According to vdW-DF-cx, orthorhombic In2Ga2AsSb3 in Imm2 (at 0.5 GPa) has a mean atomic volume of 26.7 Å3/atom.